First-principles data

α-quartz SiO2 (space group P3221), P on Si's site next to interstitial H, charge 0, atom: P with 1 H at 1.40 Å and 4 O at 1.59 to 1.67 Å, part of the defect by PBEsol ΔSCF on r²SCAN geometries (remark: such values missed their lab check, which had only other elements) -> P 2p BE shift referenced to the phosphorus-on-silicon defect with charge +1 -2.56 eV
hexagonal ruthenium (Ru) (space group #194), substrate-free layer, 1.07 nm thick, parallel to the (0001) plane, 5 ML, T = 300 K, I ∥ [11-20], atomic-sphere projection by r2SCAN meta-GGA -> proportion of the total ballistic conductance G_bal in atomic plane 1, counting from the top 25.5 %, proportion of the total ballistic conductance G_bal in atomic plane 2, counting from the top 15.9 %, proportion of the total ballistic conductance G_bal in atomic plane 3, counting from the top 17.1 %
hydroxylated (-111) surface of monoclinic HfO2 with 2.3 terminal and 2.3 bridging OH groups per nm², N atom (in C10H31N5Ta; bonded to H, 2 C and Ta; donating an H bond to O) of reacted Ta(NMe2)5 (turned into C10H31N5Ta (with H from the slab, on Hf and O)), θ = 0.76 nm⁻² by r²SCAN ΔSCF on r²SCAN+rVV10 geometries (remark: not checked against measurements; other products may be lower) -> core-level N 1s binding-energy shift (relative to N bonded to 2 C and Ta in gaseous Ta(NMe2)5, the mean over its unlike such atoms) 1.76 eV, initial-state part of the N 1s shift (relative to N bonded to 2 C and Ta in gaseous Ta(NMe2)5, the mean over its unlike such atoms) 2.05 eV, final-state (screening) part of the N 1s shift (relative to N bonded to 2 C and Ta in gaseous Ta(NMe2)5, the mean over its unlike such atoms) -0.29 eV
missing oxygen atom in an amorphous InGaZnO4 network quenched at 3 K/ps, simulation cell of 168 atoms, sample ID 1 by DD-PBE0 (remark: a learned potential made the glass; not checked against measurements; corrected for the glass's own relaxation) -> EC − ε(+2/0) with each charge state at its lowest-energy site 0.15 eV
a-Si3N4 with 4.3 NH2/nm² and 4.3 NH/nm², Mo(CO)6 adsorbed on a full inhibitor layer of benzotriazole (bound by benzotriazole + NH2* → C6H4N3* + NH3; 3.4 per nm²), 1.16 nm² supercell by ωB97M-V//r²SCAN+rVV10 (remark: not checked against measurements; one patch of a glass that a learned potential made; the slab has a lower form) -> molecular adsorption energy (negative if bound) -0.70 eV
splitting of an adsorbed N2 molecule into 2 N adatoms on Rh(111) by rev-vdW-DF2 (remark: this method missed its lab check) -> forward barrier Ea,fwd, referenced to the adsorbed reactant 2.19 eV, saddle-point energy with respect to the gaseous reactant 1.55 eV
clean (100)-oriented TiN surface, reaction [C2H5O]* + RuCp2 → C5H5* + [C2H5O]Ru(C5H5) (RuCp2 = bis(cyclopentadienyl)ruthenium) at a full inhibitor layer of ethanol (bound by EtOH → C2H5O* + ½ H2; 6.7 per nm²), less one molecule per cell,, 1.78 nm² supercell, gas pressure 10 Pa by transition-state theory on r²SCAN+rVV10 (remark: not checked against measurements; a lower path may exist; from a constrained structure, not a true saddle; its electronic state is in doubt; the final products' energy is unknown; with estimated vibrations) -> common logarithm of the net per-site reaction rate in s⁻¹ at 150 °C, competition from other reactions ignored -47.2, common logarithm of the net per-site reaction rate in s⁻¹ at 250 °C, competition from other reactions ignored -38.1, common logarithm of the net per-site reaction rate in s⁻¹ at 350 °C, competition from other reactions ignored -31.9
[HfF(OH)4(H2O)]⁻ anion in water, octahedral, S = 0 by ωB97M-V/SMD//B3LYP-D4 with no outer waters -> HOMO energy -10.293 eV, LUMO energy (may be a diffuse state) 0.745 eV, continuum solvation free energy ΔG_solv -375.4 kJ mol⁻¹, dipole moment μ about the centre of mass 10.73 D